First-principles data

compound, system, theory, remark, result
reaction tmm* → CH2CCH2* + CH2* on Hf/N-terminated HfN(100), tmm: trimethylenemethane, RPBE//rev-vdW-DF2, not checked against measurements, ΔE_rxn (species adsorbed separately) 1.35 eV
3/4-ML F-covered GaN(0001) (ML = one F per top Ga), "etch step *GaF + *N + HF(g) + HF(g) → *GaF-F + *N-H + HF(g), where F is shared with Ga (HF splitting its H-F bond over GaF and N, with a second HF as the proton's relay), initial d(N–Ga) = 1.95, 1.97, 1.98, 1.99 Å at one N site, 1.05 nm² supercell", RPBE//r2SCAN+rVV10, not checked against measurements; other bonds change too; the polar slab has an unscreened field, ΔE_rxn (separated reactants → separated products) 0.05 eV
"surface reaction CH3CNCH3* → CH3NCCH2* + H* over η2-CuAl(001) (Al/Cu termination, b < c < a setting)", -, optB88-vdW//rev-vdW-DF2, not checked against measurements, ΔE_rxn (species adsorbed separately) 0.04 eV
elementary step CH2CHCHCH2* + O* → CH2CHCHCH* + OH* on Rh(100), -, optB88-vdW//rev-vdW-DF2, not checked against measurements, ΔE_rxn (species adsorbed separately) 0.03 eV